DFT results

We ran DFT (r2SCAN) on Al substituting for Si at the (131) twin boundary in C54 TiSi2 (substituting on the most compressed Si site, one solute atom per 0.73 nm², with a the shortest axis and c the longest) (remark: not checked against measurements) and found that its segregation energy from a substitutional site in bulk TiSi2 (negative if bound) is -0.04 eV.